Computed values

## fluorinated α-Al2O3(0001), with 15.3 F per nm², reaction Al(CH3)* + F* + CH4(g) → Al(CH3)2* + HF(g) at a top Al atom (originally bonded to 3 O and 3 F), 1.37 nm² cell
rev-vdW-DF2//r2SCAN+rVV10 results
remark: not checked against measurements
reaction energy of the ligand uptake step: 3.14 eV

## HfF$_4$ surface with (100) orientation, reaction Hf* + F* + SiI4(g) → HfI* + SiFI3(g) at a top Hf atom (originally bonded to 6 F), periodic surface cell, 1.52 nm² in area
RPBE//r2SCAN+rVV10 results
remark: not checked against measurements
reaction energy of the ligand uptake step: 0.11 eV

## NiCl$_2$ surface with (10-14) orientation, reaction Ni* + Cl* + H2O(g) → Ni(OH)* + HCl(g) at a top Ni atom (originally bonded to 5 Cl), periodic surface cell, 1.44 nm² in area
r2SCAN+rVV10 results
remark: not checked against measurements
reaction energy of the ligand uptake step: 0.31 eV

## α-AlF3(01-12) at its fivefold site, reaction AlH* + F* + H2(g) → AlH2* + HF(g) at a top Al atom (originally bonded to 5 F), 1.92 nm² cell
ωB97M-V//r2SCAN+rVV10 results
remark: not checked against measurements; a state may be metastable
reaction energy of the ligand uptake step: 2.25 eV

## bare amorphous HfO2, reaction Hf(HCOO)* + HCOOH(g) → Hf(HCOO)2* + H* (on O) at a top Hf atom (originally bonded to 5 O), 1.19 nm² cell
rev-vdW-DF2//r2SCAN+rVV10 results
remark: not checked against measurements; a state may be metastable; one patch of a glass that a learned potential made
reaction energy of the ligand uptake step: -1.54 eV

## MgCl$_2$ surface with (10-14) orientation, reaction Mg* + Cl* + Hacnac(g) → Mg(acnac)* + HCl(g) (acnac = 4-iminopent-2-en-2-olate) at a top Mg atom (originally bonded to 5 Cl), periodic surface cell, 1.56 nm² in area
RPBE//r2SCAN+rVV10 results
remark: not checked against measurements
reaction energy of the ligand uptake step: 0.56 eV

## F-terminated β-Ga$_2$O$_3$(010) (11.6 F/nm²), reaction Ga* + F* + Zn(C2H5)2(g) → Ga(C2H5)* + ZnF(C2H5)(g) at a top Ga atom (originally bonded to 3 F and 2 O), periodic surface cell, 1.37 nm² in area
ωB97M-V//r2SCAN+rVV10 results
remark: not checked against measurements; the surface is metastable, as it has a lower form
reaction energy of the ligand uptake step: -0.26 eV

## NiF$_2$ surface with (110) orientation, reaction Ni* + F* + CH4(g) → Ni(CH3)* + HF(g) at a top Ni atom (originally bonded to 5 F), periodic surface cell, 1.20 nm² in area
HSE06-D3(BJ)//r2SCAN+rVV10 results
remark: not checked against measurements
reaction energy of the ligand uptake step: 2.31 eV

## ZnF2(110), reaction Zn(NMe2)* + F* + HNMe2(g) → Zn(NMe2)2* + HF(g) at a top Zn atom (originally bonded to 5 F), 1.65 nm² cell
ωB97M-V//r2SCAN+rVV10 results
remark: not checked against measurements; a state may be metastable
reaction energy of the ligand uptake step: 1.01 eV

## sixfold-coordinated site on ScF$_3$(100), reaction Sc* + F* + Al(CH3)3(g) → Sc(CH3)* + AlF(CH3)2(g) at a top Sc atom (originally bonded to 6 F), periodic surface cell, 1.62 nm² in area
RPBE//r2SCAN+rVV10 results
remark: not checked against measurements
reaction energy of the ligand uptake step: 0.56 eV

## fluorinated ZnO(10-10) in the wurtzite structure, 11.9×10¹⁴ F/cm², reaction Zn* + F* + H(Me2amd)(g) → Zn(Me2amd)* + HF(g) (Me2amd = N,N'-dimethylacetamidinate) at a top Zn atom (originally bonded to 4 F and 1 O), periodic surface cell, 1.34 nm² in area
rev-vdW-DF2//r2SCAN+rVV10 results
remark: not checked against measurements; the surface is metastable, as it has a lower form
reaction energy of the ligand uptake step: -0.41 eV

## SnF4(001), reaction Sn(CH3)* + F* + CH4(g) → Sn(CH3)2* + HF(g) at a top Sn atom (originally bonded to 6 F), 1.65 nm² cell
RPBE//r2SCAN+rVV10 results
remark: not checked against measurements; a state may be metastable
reaction energy of the ligand uptake step: 2.27 eV

## a-AlOF, reaction AlBr* + F* + HBr(g) → AlBr2* + HF(g) at a top Al atom (originally bonded to 4 F and 2 O), rebuilt surface geometry, in-plane cell area 1.39 nm²
HSE06-D3(BJ)//r2SCAN+rVV10 results
remark: not checked against measurements; a state may be metastable; one site of one small amorphous model
reaction energy of the ligand uptake step: 0.30 eV

## m-ZrO$_2$(-111) fluorinated to 18.0 F per nm², reaction Zr(C2H5)2* + F* + C2H6(g) → Zr(C2H5)3* + HF(g) at a top Zr atom (originally bonded to already come out onto the surface, 6.4 Å from its site, and has 6 F), rebuilt surface geometry, in-plane cell area 1.33 nm²
rev-vdW-DF2//r2SCAN+rVV10 results
remark: not checked against measurements; includes a rearrangement of the surface; the surface has many rebuilt forms, and lower ones may exist; the surface is metastable, as it has a lower form
reaction energy of the ligand uptake step: 2.64 eV

## (-111) crystal plane of beta-phase ZrF$_4$, as a surface, reaction Zr(CH3)3* + F* + CH4(g) → Zr(CH3)4* + HF(g) at a top Zr atom (originally bonded to 6 F), periodic surface cell, 1.80 nm² in area
ωB97M-V//r2SCAN+rVV10 results
remark: not checked against measurements
reaction energy of the ligand uptake step: 3.77 eV

## LaCl$_3$ surface with (10-10) orientation, reaction La* + Cl* + CH3COOH(g) → La(CH3COO)* + HCl(g) at a top La atom (originally bonded to 8 Cl), periodic surface cell, 1.96 nm² in area
HSE06-D3(BJ)//r2SCAN+rVV10 results
remark: not checked against measurements
reaction energy of the ligand uptake step: -0.36 eV